Relaxed structures from a DFT study of Be on C's site in C (Fd-3m)

They can include metastable forms, forms that only their symmetry keeps from distorting, and reference structures, such as a clean host or a free molecule. Many lattices were held, and may come from another functional. Learned potentials proposed many of the starting structures, and made any amorphous part.

A supercell with the defect (1 Be and 215 C atoms), relaxed in HSE06:
216
Lattice="0 0 10.6793 0 -10.6793 0 10.6793 0 0" pbc="T T T"
C 0.445 -10.237 0.446
C 4.007 -10.241 0.45
C 7.566 -10.235 0.446
C 5.788 -8.457 0.447
C 9.345 -8.455 0.445
C 7.564 -6.675 0.445
C 2.226 -4.89 0.45
C 5.782 -4.897 0.442
C 9.342 -4.894 0.446
C 0.444 -3.111 0.446
C 4.005 -3.115 0.443
C 7.564 -3.115 0.445
C 2.225 -1.336 0.446
C 5.786 -1.336 0.446
C 9.343 -1.335 0.445
C 2.241 -8.481 0.472
C 0.442 -6.675 0.453
C 4.012 -6.689 0.458
C 6.676 -9.346 1.336
C 10.236 -9.345 1.335
C 1.34 -7.569 1.341
C 4.906 -7.566 1.349
C 8.453 -7.565 1.335
C 3.115 -5.79 1.338
C 6.674 -5.786 1.334
C 1.331 -3.99 1.349
C 4.893 -4.007 1.333
C 8.451 -4.003 1.336
C 3.116 -2.225 1.335
C 6.674 -2.226 1.335
C 10.232 -2.222 1.337
C 1.335 -0.448 1.337
C 4.897 -0.449 1.337
C 8.455 -0.445 1.335
C 3.113 -9.367 1.357
C 10.22 -5.781 1.351
C 2.227 -10.246 2.236
C 5.786 -10.236 2.226
C 9.345 -10.235 2.225
C 0.445 -8.456 2.227
C 4.007 -8.46 2.232
C 7.566 -8.456 2.226
C 2.226 -6.676 2.227
C 5.791 -6.676 2.231
C 9.339 -6.676 2.23
C 0.444 -4.893 2.229
C 4.005 -4.896 2.225
C 7.564 -4.895 2.224
C 2.227 -3.11 2.23
C 5.785 -3.116 2.223
C 9.344 -3.115 2.224
C 0.444 -1.335 2.226
C 4.007 -1.337 2.226
C 7.565 -1.335 2.225
C 1.335 -9.347 3.117
C 4.897 -9.347 3.119
C 8.454 -9.345 3.115
C 3.117 -7.566 3.117
C 6.678 -7.565 3.118
C 10.233 -7.565 3.116
C 1.335 -5.785 3.116
C 4.897 -5.785 3.115
C 8.452 -5.784 3.117
C 3.116 -4.004 3.115
C 6.674 -4.005 3.113
C 10.232 -4.003 3.117
C 1.334 -2.222 3.117
C 4.896 -2.226 3.114
C 8.454 -2.225 3.115
C 3.115 -0.45 3.12
C 6.675 -0.446 3.115
C 10.234 -0.445 3.115
C 0.444 -10.236 4.005
C 4.006 -10.236 4.006
C 7.565 -10.234 4.005
C 2.225 -8.456 4.005
C 5.786 -8.455 4.006
C 9.343 -8.455 4.005
C 0.444 -6.675 4.005
C 4.006 -6.675 4.004
C 7.566 -6.674 4.004
C 2.225 -4.894 4.004
C 5.787 -4.894 4.003
C 9.343 -4.894 4.004
C 0.444 -3.114 4.004
C 4.007 -3.113 4.003
C 7.565 -3.115 4.004
C 2.227 -1.335 4.004
C 5.786 -1.335 4.004
C 9.345 -1.335 4.004
C 3.116 -9.345 4.894
C 6.674 -9.344 4.896
C 10.232 -9.347 4.892
C 1.335 -7.564 4.893
C 4.896 -7.564 4.894
C 8.452 -7.565 4.892
C 3.117 -5.783 4.892
C 6.678 -5.784 4.891
C 10.233 -5.784 4.893
C 1.335 -4.002 4.892
C 4.897 -4.002 4.89
C 8.455 -4.004 4.894
C 3.115 -2.219 4.889
C 6.675 -2.224 4.894
C 10.234 -2.225 4.894
C 1.334 -0.447 4.892
C 4.896 -0.444 4.895
C 8.454 -0.445 4.894
C 2.227 -10.239 5.779
C 5.785 -10.233 5.785
C 9.344 -10.234 5.784
C 0.444 -8.456 5.78
C 4.005 -8.453 5.785
C 7.564 -8.454 5.785
C 2.226 -6.673 5.782
C 5.791 -6.673 5.778
C 9.34 -6.673 5.779
C 0.446 -4.894 5.782
C 4.008 -4.889 5.777
C 7.566 -4.893 5.783
C 2.227 -3.103 5.772
C 5.786 -3.113 5.783
C 9.345 -3.115 5.784
C 0.444 -1.335 5.783
C 4.007 -1.333 5.783
C 7.565 -1.334 5.784
C 1.331 -9.359 6.66
C 4.893 -9.342 6.677
C 8.451 -9.346 6.673
C 3.115 -7.559 6.672
C 6.674 -7.563 6.674
C 10.22 -7.568 6.659
C 1.34 -5.78 6.668
C 4.906 -5.782 6.66
C 8.454 -5.784 6.674
C 3.114 -3.982 6.651
C 6.677 -4.003 6.673
C 10.236 -4.004 6.674
C 1.336 -2.222 6.671
C 4.897 -2.221 6.672
C 8.455 -2.225 6.674
C 3.116 -0.445 6.674
C 6.674 -0.444 6.674
C 10.232 -0.448 6.672
C 2.242 -4.868 7.537
C 0.444 -10.238 7.563
C 4.004 -10.234 7.565
C 7.564 -10.234 7.564
C 2.226 -8.459 7.559
C 5.781 -8.452 7.567
C 9.342 -8.455 7.563
C 0.443 -6.674 7.556
C 4.013 -6.659 7.55
C 7.564 -6.674 7.564
C 5.788 -4.892 7.561
C 9.346 -4.895 7.564
C 0.446 -3.113 7.563
C 4.008 -3.107 7.559
C 7.566 -3.114 7.563
C 2.225 -1.334 7.563
C 5.786 -1.333 7.563
C 9.343 -1.335 7.564
C 1.238 -7.658 8.361
C 3.159 -5.702 8.372
C 1.34 -3.999 8.449
C 10.22 -9.36 8.45
C 3.115 -9.347 8.46
C 6.673 -9.344 8.455
C 4.887 -7.56 8.458
C 8.453 -7.565 8.454
C 6.673 -5.784 8.454
C 10.233 -5.786 8.455
C 4.906 -3.991 8.452
C 8.454 -4.004 8.454
C 3.117 -2.222 8.452
C 6.678 -2.222 8.453
C 10.234 -2.223 8.453
C 1.335 -0.447 8.454
C 4.896 -0.445 8.455
C 8.452 -0.447 8.453
C 2.225 -10.236 9.346
C 5.791 -10.241 9.346
C 9.34 -10.24 9.346
C 0.443 -8.462 9.345
C 7.564 -8.454 9.345
Be 2.294 -6.675 9.342
C 5.781 -6.674 9.344
C 9.345 -6.675 9.344
C 0.443 -4.887 9.344
C 4.013 -4.881 9.329
C 7.564 -4.895 9.344
C 2.226 -3.113 9.342
C 5.791 -3.108 9.342
C 9.34 -3.11 9.343
C 0.444 -1.335 9.344
C 4.006 -1.335 9.344
C 7.566 -1.335 9.344
C 4.012 -8.467 9.359
C 1.34 -9.35 10.239
C 4.906 -9.358 10.236
C 8.453 -9.345 10.234
C 6.673 -7.565 10.234
C 10.233 -7.563 10.233
C 4.887 -5.788 10.23
C 8.453 -5.785 10.234
C 3.115 -4.002 10.229
C 6.674 -4.005 10.233
C 10.22 -3.989 10.238
C 1.335 -2.223 10.234
C 4.896 -2.224 10.233
C 8.452 -2.223 10.235
C 3.116 -0.447 10.236
C 6.678 -0.448 10.235
C 10.233 -0.447 10.235
C 3.158 -7.646 10.317
C 1.239 -5.692 10.328
